Simulation summary

r2SCAN+rVV10//rev-vdW-DF2 gives atomic N adsorbed on Ru(0001) precovered with 1.3 dmpd per nm² (1.59 nm² cell, dmpd: 2,4-dimethylpentadienyl) (remark: the same calculation in rev-vdW-DF2 missed its lab check on clean surfaces; the clean surface's cell may differ in width) an E_ads − E_ads(clean surface), positive if weaker of -0.01 eV.
rev-vdW-DF2 gives NO on Rh(111) at an initial Cp coverage of 1.9 nm⁻² (1.57 nm² cell) (remark: this method missed its lab check on clean surfaces; the clean surface's cell may differ in width) an E_ads − E_ads(clean surface), positive if weaker of -0.11 eV.
r2SCAN+rVV10//rev-vdW-DF2 gives Ir(hfac)(CO)2 adsorbed on Ir(211) precovered with 5.5 O per nm² (1.82 nm² cell, hfac: hexafluoroacetylacetonate) (remark: the same calculation in rev-vdW-DF2 missed its lab check on clean surfaces; the layer rearranges into a higher form than its reference, and a lower one may exist; an adsorbed state may be short-lived; the search may have missed a lower arrangement of the layer) an E_ads − E_ads(clean surface), positive if weaker of 2.42 eV.
RPBE//rev-vdW-DF2 gives CH2CH2OH adsorbed on Mo(110) precovered with 1.7 PhEt per nm² (1.75 nm² cell, PhEt: ethylbenzene) (remark: the same calculation in rev-vdW-DF2 missed its lab check on clean surfaces; the search may have missed a lower arrangement of the layer; the clean surface was searched harder than the layer; the clean surface's cell may differ in width) an E_ads − E_ads(clean surface), positive if weaker of 0.39 eV.
optB88-vdW//rev-vdW-DF2 predicts that AlI3 adsorbed on (110)-oriented, Al/Ni-terminated NiAl after prior adsorption of 8.5 CO per nm² (0.94 nm² cell) (remark: the same calculation in rev-vdW-DF2 missed its lab check on clean surfaces; it may split as it lands; it binds differently on the clean surface) has an E_ads − E_ads(clean surface), positive if weaker of 1.32 eV.
optB88-vdW//rev-vdW-DF2 gives Al(CH3CH(CH2)CH3)3 adsorbed on Al-terminated RuAl(100) precovered with 1.9 (EtCp) per nm² (1.61 nm² cell) (remark: the same calculation in rev-vdW-DF2 missed its lab check on clean surfaces; the layer rearranges into a lower form than its reference; it binds differently on the clean surface) an E_ads − E_ads(clean surface), positive if weaker of 0.50 eV.
rev-vdW-DF2 predicts that TaI5 on Si-terminated TaSi2(10-12) with 11.8 preadsorbed Si atoms per nm² (1.53 nm² cell) (remark: this method missed its lab check on clean surfaces; an adsorbed state may be short-lived; the clean surface was searched harder than the layer) has an E_ads − E_ads(clean surface), positive if weaker of 0.69 eV.
optB88-vdW//rev-vdW-DF2 predicts that Co(iPr-dad)2 adsorbed on Co/Si-terminated CoSi(100) precovered with 3.8 I per nm² (1.56 nm² cell, iPr-dad: 1,4-diisopropyl-1,4-diazabutadiene) (remark: the same calculation in rev-vdW-DF2 missed its lab check on clean surfaces; the search may have missed a lower arrangement of the layer; it binds differently on the clean surface) has an E_ads − E_ads(clean surface), positive if weaker of -0.40 eV.
rev-vdW-DF2 gives SiH3CH3 adsorbed on Si-terminated C54-TiSi2(111) precovered with 3.9 (Cp) per nm² (1.82 nm² cell) (remark: this method missed its lab check on clean surfaces; the layer has a lower arrangement that the search missed; the clean surface's cell may differ in width; it binds differently on the clean surface) an E_ads − E_ads(clean surface), positive if weaker of 0.10 eV.